Calculated properties

- Zr5GeTa2C2 (I4/mmm): PBEsol transverse wave speed c_T in a polycrystalline solid 2.574 km s⁻¹, Debye temperature Θ_D from the average sound velocity 331.1 K